DFT results

Within LAK on r2SCAN geometries, the 18 In atoms in amorphous multicomponent oxide with In, Ga and Zn cations in a mole ratio of 1:2:1 (defect-free, quenched sample 6) (remark: such values missed their lab check, which had only other elements; a learned potential made the glass) is found to have a ¹¹⁵In C_Q magnitude averaged over all sites of 215 MHz, an average absolute ¹¹⁵In NQCC (C_Q) across the 8 sites bonded to 5 O atoms of 218 MHz and an average absolute ¹¹⁵In NQCC (C_Q) across the 9 sites bonded to 6 O atoms of 216 MHz.